First-principles data

Crystal	Symmetry	Case	Method	Result
HoIrGe	Pnma	Ir-193 Mossbauer data	DFT-r2SCAN	isomer shift against Ir metal (Ir) 0.01 mm/s
La2YIr	Pnma	Ir-193 Mossbauer data	DFT-r2SCAN	isomer shift against Ir metal (Ir) 2.83 mm/s
Ca3Ir2Cu2Si4	Immm	Ir-193 Mossbauer data	DFT-r2SCAN	isomer shift against Ir metal (Ir) 0.02 mm/s
Ca2IrBiN	P4/mmm	Ir-193 Mossbauer data	DFT-r2SCAN	isomer shift against Ir metal (Ir) 1.49 mm/s
Ta6IrSb	Pm-3	Ir-193 Mossbauer data	DFT-r2SCAN	isomer shift against Ir metal (Ir) 1.04 mm/s; quadrupole splitting (Ir) 0.00 mm/s
Nb12IrSn3	Pmmm	193Ir Mössbauer spectrum	DFT-r2SCAN	isomer shift against Ir metal (Ir) 1.57 mm/s
ThIr2	Fd-3m	193Ir Mössbauer spectrum	DFT-r2SCAN	isomer shift against Ir metal (Ir) 0.88 mm/s
HfIrCuSn	F-43m	Ir-193 Mossbauer data	DFT-r2SCAN	isomer shift against Ir metal (Ir) 0.46 mm/s; quadrupole splitting (Ir) 0.00 mm/s